Hydrogen trapped by the silicon vacancy in IrSi [Pnma] was studied in DFT (r2SCAN) (remark: not checked against measurements), where its log₁₀ cv for 50% H trapping at 100 °C (cv in vacancies per host atom) equals -15.3, its log₁₀ cv for 50% H trapping at 400 °C (cv in vacancies per host atom) equals -8.4 and its log₁₀ cv for 50% H trapping at 800 °C (cv in vacancies per host atom) equals -5.1. Within DFT (r2SCAN), hydrogen trapped by the gold vacancy in AuAl2 [Fm-3m] (remark: not checked against measurements) is found to have a log₁₀ cv for 50% H trapping at 100 °C (cv in vacancies per host atom) of -13.3, a log₁₀ cv for 50% H trapping at 400 °C (cv in vacancies per host atom) of -7.5 and a log₁₀ cv for 50% H trapping at 800 °C (cv in vacancies per host atom) of -4.8. Within DFT (r2SCAN), hydrogen trapped by the carbon vacancy in VC [Fm-3m] (remark: not checked against measurements; run without spin, though r2SCAN would give the crystal moments) is found to have a log₁₀ cv for 50% H trapping at 100 °C (cv in vacancies per host atom) of -25.5, a log₁₀ cv for 50% H trapping at 400 °C (cv in vacancies per host atom) of -14.1 and a log₁₀ cv for 50% H trapping at 800 °C (cv in vacancies per host atom) of -8.8. Within RPBE on rescaled r²SCAN geometries, hydrogen trapped by the tantalum vacancy in Ta2AlC [P6_3/mmc] (remark: not checked against measurements) is found to have a log₁₀ cv for 50% H trapping at 100 °C (cv in vacancies per host atom) of -5.0, a log₁₀ cv for 50% H trapping at 400 °C (cv in vacancies per host atom) of -3.0 and a log₁₀ cv for 50% H trapping at 800 °C (cv in vacancies per host atom) of -2.0. Within RPBE on rescaled r²SCAN geometries, hydrogen trapped by the niobium vacancy in Nb2N [P-31m] (remark: not checked against measurements) is found to have a log₁₀ cv for 50% H trapping at 100 °C (cv in vacancies per host atom) of -5.1, a log₁₀ cv for 50% H trapping at 400 °C (cv in vacancies per host atom) of -3.0 and a log₁₀ cv for 50% H trapping at 800 °C (cv in vacancies per host atom) of -2.0. Hydrogen trapped by the tantalum vacancy in TaN [P-6m2] was studied in DFT (r2SCAN) (remark: not checked against measurements), where its log₁₀ cv for 50% H trapping at 100 °C (cv in vacancies per host atom) equals -18.8, its log₁₀ cv for 50% H trapping at 400 °C (cv in vacancies per host atom) equals -10.7 and its log₁₀ cv for 50% H trapping at 800 °C (cv in vacancies per host atom) equals -7.0. Within r²SCAN+rVV10 on rescaled r²SCAN geometries, H trapped at a vacancy in Hf [P63/mmc] (remark: not checked against measurements) is found to have a log₁₀ cv for 50% H trapping at 100 °C (cv in vacancies per host atom) of -7.1, a log₁₀ cv for 50% H trapping at 400 °C (cv in vacancies per host atom) of -4.0 and a log₁₀ cv for 50% H trapping at 800 °C (cv in vacancies per host atom) of -2.6. Within RPBE on rescaled r²SCAN geometries, hydrogen trapped by the niobium vacancy in NbN [P-6m2] (remark: not checked against measurements) is found to have a log₁₀ cv for 50% H trapping at 100 °C (cv in vacancies per host atom) of -10.3, a log₁₀ cv for 50% H trapping at 400 °C (cv in vacancies per host atom) of -6.1 and a log₁₀ cv for 50% H trapping at 800 °C (cv in vacancies per host atom) of -4.1.